Computed values

InPbSb (space group P6$_{3}$mc) was studied in GGA-PBEsol, where its Hill shear modulus equals 17.61 GPa, its polycrystalline Young's modulus (Hill) equals 45.46 GPa, its elastic modulus C$_{11}$ equals 54.29 GPa, its elastic modulus C$_{12}$ equals 29.00 GPa, its elastic modulus C$_{13}$ equals 27.66 GPa and its elastic modulus C$_{33}$ equals 49.42 GPa.

Within PET-OMat-S (machine-learned potential), Ca6CuAu2Bi3 (space group Immm) is found to have a Hill shear modulus of 21.11 GPa, a polycrystalline Young's modulus (Hill) of 53.33 GPa, a highest Γ-point phonon frequency of the simulation cell of 180.3 cm^-1, a Ca$_{2}$AuBi–Ca$_{2}$CuBi mixing energy (Fm$\bar{3}$m endmembers as reference) of 0.323 meV per atom, a ν (Hill average) of 0.263 and a longitudinal sound velocity v$_{l}$ (polycrystalline) of 3.145 km s⁻¹.

RbVOBr4 (space group C2) was studied in GGA-PBEsol, where its Hill shear modulus equals 4.44 GPa, its polycrystalline Young's modulus (Hill) equals 11.33 GPa, its ν (Hill average) equals 0.275, its longitudinal sound velocity v$_{l}$ (polycrystalline) equals 1.905 km s⁻¹, its S-wave velocity of the polycrystalline material equals 1.061 km s⁻¹ and its Θ$_{D}$ (elastic) equals 115.3 K.

K2VCl3F (space group Immm) was studied in GGA-PBEsol (remark: not the ground state), where its Hill shear modulus equals 14.64 GPa, its polycrystalline Young's modulus (Hill) equals 38.20 GPa, its maximum site-projected spin moment equals 2.279 Bohr magnetons, its ν (Hill average) equals 0.305, its longitudinal sound velocity v$_{l}$ (polycrystalline) equals 4.421 km s⁻¹ and its S-wave velocity of the polycrystalline material equals 2.342 km s⁻¹.